Computed values

We ran r2SCAN+rVV10 on a free-standing (111) film of 6 cation layers cut from monoclinic (P21/c) Hf0.5Zr0.5O2 (Hf and Zr in alternate planes, bare, doped with 1 La for Hf and 1 interstitial H per 49 Å² cell, dopants in the outermost cation layer) (remark: not checked against measurements) and found that its dissolution energy of hexagonal La2O3 together with H2O (displaced host cations form monoclinic HfO2) is -1.984 eV per La and its ΔE_vac(doped) − ΔE_vac(undoped) with ΔE_vac taken as dopant-side face minus far face is -0.98 eV.